Calculated properties

compound; case; functional; remark; result
clean Si(111)-(2×2) adatom reconstruction; "reaction GeH3SiH3(g) → GeH3* + SiH3* (dissociative adsorption; GeH3 goes to the Si adatom and SiH3 to the Si rest atom) at an adatom and the nearest rest atom (bare Si and bare Si), 1.54 nm² surface cell"; transition-state theory on rev-vdW-DF2//r²SCAN+rVV10; r2SCAN+rVV10 missed its lab check on barriers; "log10(k/s⁻¹) from the adsorbed state at 800 °C 9.2; log10(k/s⁻¹) from the adsorbed state at 1000 °C 9.6"
SiO2(101) surface (α-cristobalite) bearing 4.9 OH/nm² as single silanols; "reaction O-Si(OEt)3* + H2O + H2O → O-Si(OH)(OEt)2* + EtOH + H2O (co-reactant's ligand exchange; following O-H* + Si(OEt)4 → O-Si(OEt)3* + EtOH; the grafted Si is bonded to one O of the surface), 1.63 nm² surface cell"; transition-state theory on rev-vdW-DF2//r²SCAN+rVV10; "r2SCAN+rVV10 missed its lab check on barriers; a lower path may exist"; "log10(k/s⁻¹) from the adsorbed state at 100 °C -6.5; log10(k/s⁻¹) from the adsorbed state at 200 °C -2.7; log10(k/s⁻¹) from the adsorbed state at 300 °C -0.3; log10(k/s⁻¹) from the adsorbed state at 400 °C 1.4"